Calculations on SSn3Te7Zr (Pm, monoclinic) with rev-vdW-DF2 (remark: doubtful: the cell and its end members may not have kept one structure) yield an energy of mixing from ZrSn3S8 and ZrSn3Te8 in the P2/m structure of 7.109 meV/atom.